We ran MACE-MPA-0 (machine-learned potential) on Hg4MgSTe4 (Imm2) (uniaxial [001] strain of -3%, laterally clamped) (remark: without LO-TO splitting) and found that its highest optical phonon frequency at Γ is 273 cm-1.

When lautite (CuAsS) is calculated with DFT-PBEsol (remark: without LO-TO splitting), the highest optical phonon frequency at Γ is 364 cm-1.

When YIn2Sc2N5 (C2/m) is calculated with PET-OMat-S (machine-learned potential) (remark: without LO-TO splitting), the highest optical phonon frequency at Γ is 555 cm-1.

When PbSnBa2O6 (C2/m) is calculated with DFT-HSE06 (remark: without LO-TO splitting), the highest optical phonon frequency at Γ is 717 cm-1.

When Cu4CaP2 (R-3m) (biaxial ε_∥ = +0.5%, (0001) plane) is calculated with DFT-r2SCAN (remark: without LO-TO splitting), the highest optical phonon frequency at Γ is 293 cm-1.

When Ge5C (P21) (uniaxially strained by +4.5% along [010]) is calculated with DFT-r2SCAN (remark: without LO-TO splitting), the highest optical phonon frequency at Γ is 553 cm-1.

When Zn5HgCdO7 (R3m) is calculated with MACE-MPA-0+D3(BJ) (machine-learned potential) (remark: without LO-TO splitting), the highest optical phonon frequency at Γ is 570 cm-1.

We ran r2SCAN+D3(BJ) on TiTeSe2S2 (P-1) (+2.4% biaxial strain in the (100) plane) (remark: without LO-TO splitting) and found that its highest optical phonon frequency at Γ is 315 cm-1.

When CaGeN (P4/nmm) (uniaxial [001] strain of +3%, laterally clamped) is calculated with DFT-HSE06 (remark: without LO-TO splitting), the highest optical phonon frequency at Γ is 713 cm-1.

When SnInLaCa (F-43m) is calculated with PET-OMat-S (machine-learned potential) (remark: without LO-TO splitting), the highest optical phonon frequency at Γ is 152 cm-1.

We ran DFT-PBEsol on CdZn2CoMg2 (C2/m) (remark: without LO-TO splitting) and found that its highest optical phonon frequency at Γ is 292 cm-1.

When AlCo2La (R-3m) is calculated with DFT-PBEsol (remark: doubtful: it relaxed to a cell whose proportions differ from the given one's by over 8%; without LO-TO splitting), the highest optical phonon frequency at Γ is 375 cm-1.

We ran EAM (force field) on CuNi5 (P4/mmm) (remark: without LO-TO splitting) and found that its highest optical phonon frequency at Γ is 315 cm-1.

We ran DFT-PBEsol on AgCsO2 (C2/c) (keeping the RbAgO2 lattice) (remark: without LO-TO splitting) and found that its highest optical phonon frequency at Γ is 603 cm-1.

When Ge6SSeTe4 (P3m1) is calculated with rVV10 (remark: without LO-TO splitting), the highest optical phonon frequency at Γ is 215 cm-1.

We ran r2SCAN+D3(BJ) on Ga2PbBr6 (R3) (-4.5% biaxial strain in the (0001) plane) (remark: without LO-TO splitting) and found that its highest optical phonon frequency at Γ is 314 cm-1.

We ran rVV10 on SiHF3 (Cmc21) (at p = 4.5 GPa) (remark: without LO-TO splitting) and found that its highest optical phonon frequency at Γ is 2382 cm-1.

We ran DFT-r2SCAN on LaAgOS (Cmme) (on the lattice of LaAuOS) (remark: without LO-TO splitting) and found that its highest optical phonon frequency at Γ is 459 cm-1.

We ran DFT-PBEsol on NiCuGe3O8 (Cm) (under biaxial strain of -2.25% in the (100) plane, other dimensions fixed) (remark: without LO-TO splitting) and found that its highest optical phonon frequency at Γ is 742 cm-1.

We ran DFT-r2SCAN on CuCo2Y2 (Immm) (keeping the Y2Ir2Cu lattice) (remark: doubtful; without LO-TO splitting) and found that its highest optical phonon frequency at Γ is 230 cm-1.

We ran DFT-HSE06 on Cu2SiS3 (Cmc21) (biaxial ε_∥ = -1%, (001) plane) (remark: without LO-TO splitting) and found that its highest optical phonon frequency at Γ is 581 cm-1.

When W2N (P63/mmc) (biaxial ε_∥ = +0.8%, (0001) plane) is calculated with DFT-PBEsol (remark: without LO-TO splitting), the highest optical phonon frequency at Γ is 570 cm-1.

When Ti2WTaC4 (P3m1) is calculated with DFT-PBEsol (remark: without LO-TO splitting), the highest optical phonon frequency at Γ is 718 cm-1.

We ran DFT-r2SCAN on RhZr2Mg (P4mm) (at p = 3 GPa) (remark: without LO-TO splitting) and found that its highest optical phonon frequency at Γ is 298 cm-1.